First-principles data

Q: What does LDA give for Sr₂Ni₂Si₅Ge (Amm2)?
A: The electronic density of states near the Fermi level (within about 0.4 eV) is 0.315 states/eV per atom.